{"formula": "glassy GeS2", "case": "reaction S-S + HCl → S-Cl + H-S of one molecule with one S-S bond, at one 2.06 Å bond picked for a low product, with the attacked S bonded to 1 S and 1 Ge, and the leaving S to 1 S and 1 Ge at an angle of 114° to the bond, at the transition state", "xc": "r2SCAN+rVV10", "remark": "a learned potential made the glass", "Bader charge of the attacked S [e]": -0.08, "Bader charge of the leaving S [e]": -0.02, "Bader charge of the molecule's Cl [e]": -0.62, "Bader charge of the transferred H [e]": 0.12}